First-principles data

rhombohedral Zr₃O(112̄3) surface in R3̄c / GGA-PBEsol / work function φ: 3.72 eV
cubic Mo₃Re₂C(2 1 0) surface in P4₁32 / r²SCAN / work function φ: 4.20 eV
Cu2BeGeSe4 in I-4, temperature: 300 / r²SCAN / r2SCAN Boltzmann-transport lattice thermal conductivity κ_l along the best-conducting direction at 300 K: 7.70 W/m-K / lattice contribution to the thermal conductivity at 300 K (directional average, single isotope per element, r2SCAN + BTE): 7.75 W/m-K / Γ_4ph/Γ_total of heat-carrying phonons at 300 K (r2SCAN, BTE): 13.1 % / phonon mean free path at 50% cumulative lattice thermal conductivity at 300 K (BTE, r2SCAN): 136.0 nm / κ_ph,a (300 K, r2SCAN BTE): 7.62 W/m-K / lattice thermal conductivity along the b axis at 300 K (BTE, r2SCAN): 7.62 W/m-K
cubic Sr₃CaO₄ in Pm3̄m / Boltzmann equation in r2SCAN / r2SCAN average phonon linewidth-to-frequency ratio at 300 K: 20.9 %
rhombohedral Hf₂TiN₂ in R3̄m / anisotropic Eliashberg theory in r2SCAN / anisotropic Eliashberg T_c (r2SCAN): 0.0 K
Sc4Co7Ge6 in Im-3m / r2SCAN+rVV10 / K_0: 149 GPa
tetragonal Li₂BaSnTe₄ in I4̄2m / HSE06 / enthalpy of formation: -1.05 eV atom⁻¹
cubic Bi₃Al₅O₁₂ in Ia3̄d / r²SCAN / r2SCAN Boltzmann-transport lattice thermal conductivity κ_l along the best-conducting direction at 300 K: 2.19 W/m-K
CaLaAgF6 in P3, (11-20) surface / r²SCAN / specific surface energy: 0.73 J/m^2
Ga3PSe3 in Pmn21 / r²SCAN / mass per unit volume: 4.77 g/cm3 / energy relative to competing phases: 6 meV per atom / atomization energy per atom: 3.43 eV atom⁻¹
triclinic Ga₅SnSb₃Te(2 3 2) surface in P1 / r2SCAN+rVV10 / specific surface energy: 0.68 J/m^2
tetragonal CaTi₄O₉ in P4/n / HSE06 / calculated bandgap energy: 4.58 eV